Computed values

crystal, symmetry, system, method, cell volume per atom [Å³/atom]
WC-type RuB, -, +2% (10-10) biaxial strain, SG4, 10
Au2AgSi, #166, -, PBEsol, 16